Calculated properties

tetragonal lanthanum osmium germanide LaOsGe₃ in I4mm by PBEsol + SOC → Tc with μ* = 0.10 0.38 K, Tc with μ* = 0.16 0.00 K
tetragonal tantalum nickel phosphide Ta₄NiP in P4/mcc by r2SCAN → Tc with μ* = 0.10 2.1 K, Tc with μ* = 0.16 0.60 K
cubic Ta₆RhIr intermetallic in Pm3̄ by PBEsol + SOC → Tc with μ* = 0.10 0.00 K, Tc with μ* = 0.16 0.00 K
cubic CaIn intermetallic in Pm3̄m by r2SCAN → Tc with μ* = 0.10 1.2 K, Tc with μ* = 0.16 0.44 K
tetragonal iridium aluminum germanide IrAl₄Ge in I4₁/amd by PBEsol + SOC → Tc with μ* = 0.10 0.23 K, Tc with μ* = 0.16 0.00 K
trigonal iridium ditelluride in P3̄m1 by PBEsol + SOC → Tc with μ* = 0.10 3.9 K, Tc with μ* = 0.16 2.0 K
tetragonal HfNiAu intermetallic in I4mm by r2SCAN → Tc with μ* = 0.10 0.00 K, Tc with μ* = 0.16 0.00 K
Hf₂AlN MAX phase in P6₃/mmc by PBEsol + SOC → Tc with μ* = 0.10 0.13 K, Tc with μ* = 0.16 0.00 K
TiW3 in Fm-3m by r2SCAN → Tc with μ* = 0.10 0.47 K, Tc with μ* = 0.16 0.00 K
orthorhombic lanthanum ruthenium boride LaRu₂B₂ in Fddd by r2SCAN → Tc with μ* = 0.10 0.75 K, Tc with μ* = 0.16 0.10 K
FeCoAl12 in Amm2 by r2SCAN → Tc with μ* = 0.10 0.56 K, Tc with μ* = 0.16 0.00 K
tetragonal LaPtGa₆ intermetallic in P4/mmm by PBEsol + SOC → Tc with μ* = 0.10 0.79 K, Tc with μ* = 0.16 0.16 K
orthorhombic titanium germanide Ti₆Ge₅ in Ibam by r2SCAN → Tc with μ* = 0.10 9.8 K, Tc with μ* = 0.16 5.7 K
orthorhombic BaCuAl₂ intermetallic in Cmcm by r2SCAN → Tc with μ* = 0.10 0.92 K, Tc with μ* = 0.16 0.17 K
Sr3Ta4O12 in Im-3 by r2SCAN → Tc with μ* = 0.10 0.00 K, Tc with μ* = 0.16 0.00 K
orthorhombic CaAg intermetallic in Cmcm by r2SCAN → Tc with μ* = 0.10 0.00 K, Tc with μ* = 0.16 0.00 K